Simulation summary

Formula, Space group, Case, Functional, WF [eV], measured
cupric oxide, P4₂/mmc, "(101)-oriented surface, 7.7 Å film", DFT-LDA, 5.87, CuO (C2/c): work function = 5.34 eV (photoemission)
SnSeTe, P3m1, "(112̄0)-oriented surface, 8.3 Å film", r2SCAN meta-GGA, 4.92, -